Computed values

According to r2SCAN+U, RbTiF4 in P4/mbm has a hole eff. mass (ab plane) of 16 m_0.
At the r2SCAN+U level, VMgY2O6 in P2_1/c shows a hole mass along the a-axis of 9.2 m_0 and a hole eff. mass (b direction) of 13 m_0.